Calculated properties

According to r2SCAN, CaLaTe2 (space group P4/mmm) has a density of 5.389 g/cm^3, an average nearest-neighbor distance ⟨dNN⟩ of 3.219 Å, a lattice parameter a of 4.553 Å, a cell parameter along the c axis of 6.454 Å and an average distance from Te to its 6 nearest neighbors of 3.222 Å.